AgZn2AlS4 (I-42m) / PET-MAD-S 1.6 (machine-learned potential) / B0 70 GPa